Computed values

r2SCAN gives Ti$_5$SbTe$_2$(112) (I4/mcm) a work function Φ of 3.57 eV.
PBE predicts that NiAs-type PtPb(10$\bar{1}$0) has a work function Φ of 3.98 eV.
r2SCAN gives the (100) surface of LaIrSi (P213) a work function Φ of 3.38 eV.
r2SCAN predicts that B2 PdCu(210) has a work function Φ of 4.82 eV.
r2SCAN predicts that the (110) surface of Pt7Si3 (Im-3m) has a work function Φ of 5.25 eV.
r2SCAN predicts that BaCu$_2$(0001) (P6/mmm) has a work function Φ of 1.98 eV.
PBE predicts that BaLaAu$_2$Ge$_2$(01$\bar{1}$2) (P$\bar{3}$m1) has a work function Φ of 3.56 eV.
r2SCAN gives cubic Laves phase SrIr$_2$(111) a work function Φ of 2.41 eV.
r2SCAN predicts that Mg$_4$Ga$_3$B$_6$(001) (Pmmm) has a work function Φ of 4.30 eV.
r2SCAN gives the (100) surface of PtGa4 (P4/mmm) a work function Φ of 4.16 eV.
PBE predicts that LiBaCuGe(10$\bar{1}$) (P2$_1$/m) has a work function Φ of 2.48 eV.
r²SCAN+rVV10 predicts that Nb$_3$Rh$_2$Pb$_2$(001) (I4/mmm) has a work function Φ of 4.55 eV.
r2SCAN predicts that BaIrP(001) (P4/nmm) has a work function Φ of 2.68 eV.
r2SCAN predicts that B2 RhBe(110) has a work function Φ of 4.89 eV.
r2SCAN gives the (101) surface of HfSb2 (Pnnm) a work function Φ of 4.83 eV.
r2SCAN gives the (110) surface of OsSi (Pm-3m) a work function Φ of 5.10 eV.
r2SCAN gives the (001) surface of CaLaRh2Ge2 (Pmma) a work function Φ of 2.28 eV.
r²SCAN+rVV10 predicts that YHfRh$_2$(010) (Cmcm) has a work function Φ of 3.52 eV.
r2SCAN gives TiRhAs(111) (Pnma) a work function Φ of 4.20 eV.
r²SCAN+rVV10 predicts that MgPdBi(110) (F$\bar{4}$3m) has a work function Φ of 4.42 eV.
r²SCAN+rVV10 gives rock-salt zirconium monosulfide(100) a work function Φ of 3.27 eV.
r2SCAN gives the (001) surface of Pt5ZnP (P4/mmm) a work function Φ of 5.43 eV.
As measured, In (I4/mmm) has a work function of 4.1 eV. PBE gives body-centered tetragonal indium(001) a work function Φ of 3.81 eV.
PBE gives the (110) surface of B2 RuGa (Pm-3m) a work function Φ of 4.67 eV.